Computed values

[DFT-PBE] TiMoTe4 (P-6m2): density of electronic states g(E) within roughly 0.4 eV on either side of the Fermi level = 0.425 states/eV per atom
[DFT-PBE] TiTaO4 (I-4m2), (100) surface, 5.9 Å film: density of electronic states g(E) within roughly 0.2 eV on either side of the Fermi level = 0.408 states/eV per atom, spin polarization near the Fermi level = 34.11 %, largest atomic spin magnetic moment = 0.134 Bohr magnetons
[DFT-r2SCAN] monoclinic ordered In0.4Ga0.6As (Cm), (010) slab, 6.2 Å thick layer: γ_surf = 0.67 J/m^2
[PBE+D3(BJ)] β-silicon nitride (P63/m), (0001) slab, 7.3 Å thick layer: γ_surf = 3.18 J/m^2 [measured: Si3N4 (phase not stated): mean surface energy = 1.8 J/m² (clean powder)]
[DFT-PBE] tetragonal Ta2Co (I4/mcm): density of electronic states g(E) within roughly 0.2 eV on either side of the Fermi level = 0.891 states/eV per atom
[PBE0@PBE] monoclinic In3Al2GaP3As3 (Cm): computed smallest valence-to-conduction band gap at the same k-point = 2.445 eV
[DFT-PBEsol] Pt2Ni3Cu, thin (001)-oriented layer, thickness ≈ 12 Å, indexed as {101} in the underlying tetragonal cell, Co substituted for the outermost Ni: magnetization M = 0.54 μB per atom
[DFT-PBEsol] β-InGaO3, (100) slab, 19.1 Å thick layer: average nearest-neighbor distance = 1.907 Å, geometric slab thickness excluding atomic radii = 17.03 Å, shortest interatomic distance = 1.822 Å
[PET-OMAD-S+D3(BJ) (machine-learned potential)] trigonal AlIn2Ga3As6 (P31m): frequency of the highest optical mode at Γ in the computed cell = 367.6 cm-1, formation energy referenced to the P3m1 phases of InGaAs2 and AlGaAs2 = -5.033 meV per atom
[DFT-PBEsol] ZrO2 (zirconia), thin (100)-oriented layer, around 9 angstroms thick, outermost zirconium swapped out for tin: EA = 5.11 eV
[DFT-r2SCAN] hexagonal HfWN2 (P-6m2): mean atomic volume = 10.8 Å^3/atom
[WC] fluorite-type CoSi2 (Fm-3m), (111) surface, 15.3 Å film (remark: doubtful: it includes the strain energy of another functional's geometry): γ_surf = 1.68 J/m^2
[WC] orthorhombic ordered MoAs0.5P0.5 (Pmn21), (100) slab, 8.2 Å thick layer: work function = 4.25 eV
[WC] tetragonal Sr2TiVO6 (P4/mmm): heat of formation = -3.22 eV per atom
[DFT-r2SCAN] Y3LuO6 (Cm): computed energy gap = 4.71 eV
[DFT-PBEsol] 6R-calcium disilicide (R-3m), In substitutional on Si (In_{Si}) (site 1 of 2), sublattice concentration 1/16: density of electronic states g(E) within roughly 0.4 eV on either side of the Fermi level = 0.177 states/eV per atom